DFT results

Crystal & Symmetry & Theory & Intrinsic spin Hall conductivity calculated with HSE06 [ħ/e S/cm] & σ$_{SH}$ (HSE06, spin ∥ spin current) [ħ/e S/cm] \\
\hline
Cs$_2$Cu$_2$TiGeO$_6$ & P2/c & HSE06, intrinsic part, bands filled at 300 K & 1 & 0 \\
HfGeTe & P4/nmm & HSE06, intrinsic part, bands filled at 300 K & -270 & 163 \\